compound	space group	case	functional	formation energy of a neutral O vacancy including the random phase approximation correction [eV]
Na2PdO2	Immm	neutral O vacancy	r2SCAN with the RPA's correction	3.44